With PBEsol, we obtain for zirconium substituting for hafnium (ZrHf) in hafnium titanium nitride HfTiN$_{2}$ (No. 123) (25% Zr) an a of 3.101 Å, a lattice constant c of 4.374 Å, an average of the 6 shortest interatomic distances from the doping site of 2.211 Å and a volume change per atom of 0.649 %. Calculations on substitutional arsenic (AsC) in lonsdaleite (carbon) (No. 194) (1 in 72) with r2SCAN+D3(BJ) yield a calculated largest energy gap near the Fermi level of 3.201 eV and a calculated ε(lowest unoccupied) − ε(highest occupied) of 0.000 eV. Experiment gives undoped C (diamond, Fd-3m) a band gap of 5.5 eV (300 K).